Crystal  Space group  Functional  Remark  Bulk modulus K [GPa]
MgCdTe2  P4/mmm, No. 123  MACE-MPA-0 (machine-learned potential)  -  44
Na2MgSnS4  I-42m  DFT (PBEsol)  -  32
NbW2Ge2Si4  Fmm2, No. 42  PET-OMAD-S (machine-learned potential)  -  187
K2CdCl2Br2  I4/mmm, No. 139  PET-OMat-S (machine-learned potential)  -  18
Mo3B4  Immm, No. 71  MACE-MPA-0 (machine-learned potential)  -  352
Li2SiWO6  R3, No. 146  PET-OMat-S (machine-learned potential)  -  92
HgAsSb  P3m1, No. 156  DFT-LDA  -  67
Na2MnS2  Ibam, No. 72  r2SCAN meta-GGA  not the ground state  33